First-principles data

The (210) surface of Rh2Sb (Fm-3m) was studied in r2SCAN meta-GGA, where its WF equals 4.65 eV. A (114) slab of Si10Ta2W3 (I4/mmm) was studied in r2SCAN meta-GGA, where its WF equals 4.15 eV.